PBEsol run on Os (P6₃/mmc, no. 194), neutral osmium vacancy (Vac_Os), calculated in a cell of 36 atoms finished: mean outward shift of the defect site's first shell of neighbours = -0.003 Å, largest shift of a host atom = 0.025 Å
PBEsol run on IrCoAl₄ (P4/mmm, no. 123), neutral aluminum vacancy defect (Vac_Al), calculated in a cell of 24 atoms finished: mean outward shift of the defect site's first shell of neighbours = -0.059 Å, largest shift of a host atom = 0.201 Å